Computed values

Bi2BrI5 [No. 8], Br_I^0 (site 1 of 3), periodic cell with 24 atoms by PBE+D3(BJ) -> average outward displacement of the defect's nearest neighbors -0.021 Å, largest displacement magnitude among host-lattice atoms 0.084 Å
ThCoSi3 [No. 107], V_Co^0, periodic cell with 25 atoms by DFT-r2SCAN -> average outward displacement of the defect's nearest neighbors -0.015 Å, largest displacement magnitude among host-lattice atoms 0.042 Å
YAP (YAlO3), Al_Y^0, periodic cell with 40 atoms by DFT-r2SCAN -> average outward displacement of the defect's nearest neighbors -0.091 Å, largest displacement magnitude among host-lattice atoms 0.478 Å
Lu2TaNbO8 [No. 3], V_Lu^0 (site 2 of 2), periodic cell with 24 atoms by DFT-r2SCAN -> average outward displacement of the defect's nearest neighbors 0.188 Å, largest displacement magnitude among host-lattice atoms 0.307 Å
GeSb2S4 [No. 160], V_Sb^0 (site 2 of 2), periodic cell with 28 atoms by r2SCAN+rVV10 -> average outward displacement of the defect's nearest neighbors 0.113 Å, largest displacement magnitude among host-lattice atoms 0.544 Å
9R-ZnS, V_S^0 (site 1 of 3), periodic cell with 24 atoms by DFT-PBE -> average outward displacement of the defect's nearest neighbors -0.136 Å, largest displacement magnitude among host-lattice atoms 0.703 Å
Hg3S2Te [P3m1], neutral Hg-on-Te antisite, 24-atom cell by DFT-PBEsol -> average outward displacement of the defect's nearest neighbors 0.094 Å, largest displacement magnitude among host-lattice atoms 0.189 Å
CuGaSSe [No. 24], V_S^0, periodic cell with 32 atoms by DFT-PBE -> average outward displacement of the defect's nearest neighbors 0.124 Å, largest displacement magnitude among host-lattice atoms 0.708 Å
Ni2CuAl3 [No. 99], Cu_Al^0 (next to 8 Al, 1 Cu and 5 Ni), periodic cell with 24 atoms by DFT-PBEsol -> average outward displacement of the defect's nearest neighbors -0.023 Å, largest displacement magnitude among host-lattice atoms 0.111 Å
MgSb2O6 [P42/mnm], neutral Mg vacancy, 36-atom cell by DFT-PBEsol -> average outward displacement of the defect's nearest neighbors 0.041 Å, largest displacement magnitude among host-lattice atoms 0.066 Å
cubic CaF2, V_Ca^0, periodic cell with 24 atoms by DFT-PBEsol -> average outward displacement of the defect's nearest neighbors 0.153 Å, largest displacement magnitude among host-lattice atoms 0.153 Å
GeSi3 [No. 10], V_Si^0 (next to 2 Ge and 2 Si), periodic cell with 32 atoms by DFT-PBEsol -> average outward displacement of the defect's nearest neighbors -0.408 Å, largest displacement magnitude among host-lattice atoms 0.789 Å